First-principles data

LDA predicts that hexagonal Mo3Se8Ti [P-6m2] has a DOS within ~0.4 eV of EF of 0.187 states/eV per atom.
r²SCAN+SOC predicts that a Ba substitutional on La in hexagonal Ga2LaRh3 [P6/mmm] (1 in every 6 substituted) has a DOS within ~0.4 eV of EF of 0.478 states/eV per atom.
AM05 predicts that rhombohedral FeIrTa3V3 [R3] has a DOS within ~0.4 eV of EF of 0.799 states/eV per atom.
HSE06 predicts that monoclinic Ag2Cu4In3PdSn2 [Pm] has a DOS within ~0.4 eV of EF of 0.305 states/eV per atom.
rMS-RPBEl gives Al2MoW4 [R-3m] a DOS within ~0.4 eV of EF of 0.706 states/eV per atom.
r²SCAN predicts that a Hf substitutional on Co (site 1 of 2) in C14 Co2Ta (1 in every 24 substituted) has a DOS within ~0.4 eV of EF of 1.198 states/eV per atom, an electron spin polarization in an energy window around EF of -17.50 % and a largest single-site spin moment (m_max) of 1.738 μB.
PBEsol gives InGa3PSb3 [P1] a DOS within ~0.4 eV of EF of 0.080 states/eV per atom.
r²SCAN gives a Sc substitutional on Ti (site 2 of 2) in trigonal Hf2SSe7Ti2 [P3m1] (12.5% Sc substitution) (remark: doubtful: the average over energy may be far from the value at the Fermi level itself, and can even change the other way) a DOS within ~0.4 eV of EF of 0.154 states/eV per atom.